{"compound": "amorphous HfO2 with 6.7 OH per nm²", "system": "reaction [C3H7O]* + HfCl4 → Cl* + [C3H7O]HfCl3 at a full inhibitor layer of isopropanol (bound by iPrOH + OH* → C3H7O* + H2O; 5.0 per nm²), 1.19 nm² cell, gas at 10 Pa", "method": "transition-state theory on r2SCAN+rVV10", "remark": "not checked against measurements; from a constrained structure, not a true saddle; one patch of a glass that a learned potential made; other bonds change too; the top may be a constrained point on the way into the layer; with estimated vibrations", "activation energy for reaction out of the adsorbed state from the Arrhenius equation at 250 °C [eV]": 0.85, "log10(ν / s⁻¹) of the reaction out of the adsorbed state at 250 °C": 11.6, "log10 k_fwd (k_fwd in s⁻¹, adsorbed reactant) at 250 °C": 3.4, "base-10 logarithm of the reverse rate coefficient in s⁻¹ at 250 °C": 3.1, "log10 of the reactive sticking coefficient at 250 °C": -9.8}
{"compound": "bare TiN(100) slab", "system": "MoCl5 adsorbed on a full inhibitor layer of diethyl sulfide (bound by Et2S → C2H5S* + C2H5*; 2.2 per nm²), less one molecule per cell,, 1.78 nm² cell", "method": "optB88-vdW//r2SCAN+rVV10", "remark": "not checked against measurements; its electronic state is in doubt", "molecular adsorption energy (negative if bound) [eV]": -4.91}
{"compound": "clean (110) surface of tungsten", "system": "reaction C5H7N2* + H2O → IMe + OH* at a full inhibitor layer of 1,3-dimethylimidazol-2-ylidene (bound by IMe → C5H7N2* + ½ H2; 3.4 per nm²), 1.48 nm² cell, gas at 10 Pa", "method": "transition-state theory on rev-vdW-DF2//r2SCAN+rVV10", "remark": "r2SCAN+rVV10 missed its lab check on layers' densities and losses; other bonds change too", "activation energy for reaction out of the adsorbed state from the Arrhenius equation at 250 °C [eV]": 0.43, "log10 k_fwd (k_fwd in s⁻¹, adsorbed reactant) at 250 °C": 7.0, "base-10 logarithm of the reverse rate coefficient in s⁻¹ at 250 °C": 6.0, "Arrhenius activation energy for product desorption into the gas phase at 250 °C [eV]": 1.43, "lg(k_des/s⁻¹) for gaseous product desorption, T = 250 °C": 5.8, "log10 of the reactive sticking coefficient at 250 °C": -6.3}
{"compound": "α-cristobalite SiO2(101) slab terminated with chlorine at 4.9 atoms/nm²", "system": "reaction MoCl5 → MoCl4(Cl)* + Cl* (in which the surface's Si-Cl bond parts, with what it took from the surface in brackets), 1.63 nm² cell, gas at 10 Pa", "method": "transition-state theory on r2SCAN+rVV10", "remark": "this method missed its lab check on sticking probabilities", "activation energy for reaction out of the adsorbed state from the Arrhenius equation at 250 °C [eV]": 1.38, "log10(ν / s⁻¹) of the reaction out of the adsorbed state at 250 °C": 11.7, "log10 k_fwd (k_fwd in s⁻¹, adsorbed reactant) at 250 °C": -1.6, "base-10 logarithm of the reverse rate coefficient in s⁻¹ at 250 °C": -1.8, "log10 of the one-way (forward) rate per site in s⁻¹ at 250 °C, with no reverse reaction": -11.8}